Simulation summary

With HSE06 on r2SCAN geometries, we obtain for an O atom (neighbours Ga at 1.82 Å (which has 3 O), Ga at 1.88 Å (3 O), Zn at 2.01 Å (4 O); 2.4 Å from the defect) at an O vacancy holding one H (charge 0; as H on metal; the missing O was bonded to 1 In and 2 Ga; nearest metals Ga at 1.6 Å, In at 2.1 Å, Ga at 2.4 Å, In at 3.5 Å and Zn at 3.5 Å) in a-InGaZnO4 at a low density of 5.53 g/cm³ (remark: a learned potential made the glass; this form is never the stable one in HSE06) a site-projected s spin magnetisation (PAW sphere) of 0.005 electrons and a p-orbital spin population in the atom's PAW sphere of 0.053 electrons.